BaSi2 [C2/m], Ga substituting for Si (site 2 of 2), 1 in 16 by DFT-PBEsol (remark: doubtful: the average over energy may be far from the value at the Fermi level itself, and can even change the other way) => DOS within ~0.4 eV of E_F 0.401 states/eV per atom
(101) LuAgTe2 surface [#113], 7.7 Å film by HSEsol => ionisation energy 5.80 eV
BiMn7O12 [#8] by DFT-HSE06 => largest local spin magnetic moment μ_spin 3.628 μB
Al2B5N7 [#5], substitutional phosphorus impurity at the nitrogen site (site 1 of 4), 7.14% P by DFT-HSE06 => computed largest spacing between adjacent energy levels near the Fermi level 3.986 eV, computed occupied-unoccupied gap 3.986 eV
TiCrAl6 [#123], neutral chromium-site vacancy, 32-atom cell by SCAN+rVV10 => DOS within ~0.4 eV of E_F 0.342 states/eV per atom, spin polarisation in the vicinity of the Fermi level -18.87 %, total spin moment per cell 5.024 μB, largest local spin magnetic moment μ_spin 2.795 μB
Hf2CrB6 [#162], substitutional titanium impurity at the hafnium site, 1 in 6 by PBEsol+DMFT => largest long-lived d-shell local moment in the paramagnetic state 1.399 μB, largest instantaneous d-electron local moment 2.342 μB
CdS [#160] by DFT-HSE06 => cell parameter a 4.166 Å, unit cell dimension c 40.71 Å, density 4.705 g cm⁻³, ⟨d_NN⟩ 2.548 Å, minimum distance between any two atoms 2.547 Å [measured: CdS (P63mc): density 4.87 g/cm³]
K2O6IBr [#160] by SevenNet-0 (machine-learned potential) => G_VRH 8.77 GPa, modulus of elasticity (Hill average) 22.71 GPa, C11 40.01 GPa, C12 18.38 GPa, C13 10.97 GPa, C33 19.52 GPa